DFT results

Q: What does rVV10 give for Co6HfZr2Si6 [I4/mmm]?
A: The density of states within about 0.4 eV of the Fermi level is 0.599 states/eV per atom.

Task: estimate the r²SCAN result for a Sb atom occupying a S lattice site in As1 Cu3 S4 [I-42m] (1 of 16 replaced).
Answer: density of states within about 0.4 eV of the Fermi level 0.258 states/eV per atom

Q: What does r²SCAN give for a vanadium atom occupying a Sn lattice site in Sn1 Ti3 [Pm-3m] (1 of 8 replaced)?
A: The density of states within about 0.4 eV of the Fermi level is 1.250 states/eV per atom.

Q: What does optB88-vdW give for a neutral As vacancy (next to 2 Hf, 3 La and 1 Zn) in LaZnHfAs3 [P21/m] (24-atom cell)?
A: The density of states within about 0.4 eV of the Fermi level is 0.187 states/eV per atom.

Q: What does HISS give for a neutral P vacancy (next to 3 B) in InB4P5 [Cm] (30-atom cell)?
A: The density of states within about 0.4 eV of the Fermi level is 0.094 states/eV per atom.

Task: estimate the r²SCAN result for substitutional Y (site 2 of 2) in neptunium [P4/nmm] (1 of 32 replaced).
Answer: density of states within about 0.4 eV of the Fermi level 2.338 states/eV per atom

Q: What does r²SCAN give for Mn substituting for Ni in Ti3NiGe2Si2 [Pm] (1 in 4)?
A: The density of states within about 0.4 eV of the Fermi level is 0.546 states/eV per atom, the spin polarisation near the Fermi level is 1.53 %, the net spin moment of the cell is 2.903 μB and the largest spin moment on one atom is 3.374 μB.

Task: estimate the HSE06 result for a neutral La vacancy in Mg3La3AuIn2 [P31m] (27-atom cell).
Answer: density of states within about 0.4 eV of the Fermi level 0.713 states/eV per atom

Task: estimate the TPSS result for ordered TiTa₀.₅Nb₀.₅RuAl₅ [I4/mmm].
Answer: density of states within about 0.4 eV of the Fermi level 0.645 states/eV per atom and energy of mixing from TiTaRuAl5 and TiNbRuAl5 in the P4/mmm structure -0.138 meV/atom

Task: estimate the MS0 result for Zr3Pd2NiAl3 [P-62m].
Answer: density of states within about 0.4 eV of the Fermi level 0.511 states/eV per atom

Q: What does GGA-PBEsol give for a neutral Ge-on-In antisite in BaInGe [P3m1] (27-atom cell)?
A: The density of states within about 0.4 eV of the Fermi level is 0.464 states/eV per atom.

Task: estimate the r2SCAN-L result for a neutral interstitial F atom in Cr1 Ir1 O6 Tl1 [P312] (27-atom host supercell) (remark: doubtful).
Answer: density of states within about 0.4 eV of the Fermi level 0.524 states/eV per atom, spin polarisation near the Fermi level 31.27 %, net spin moment of the cell 1.672 μB and largest spin moment on one atom 1.833 μB

Q: What does GAM give for Al9 Ca2 La1 [C2/m]?
A: The density of states within about 0.4 eV of the Fermi level is 0.466 states/eV per atom.

Q: What does BEEF-vdW give for a Cd atom occupying an Al lattice site in Nb₂AlC MAX phase (1 of 8 replaced)?
A: The density of states within about 0.4 eV of the Fermi level is 0.392 states/eV per atom.

Task: estimate the r²SCAN result for neutral Zr on the Ni site (6-fold site) in B2 La1 Ni8 Zr1 [P6/mmm] (36-atom host supercell).
Answer: density of states within about 0.4 eV of the Fermi level 0.542 states/eV per atom

Q: What does HISS give for a neutral Ba-site vacancy in Ba1 P2 Pt2 [I4/mmm] (25-atom host supercell)?
A: The density of states within about 0.4 eV of the Fermi level is 0.185 states/eV per atom.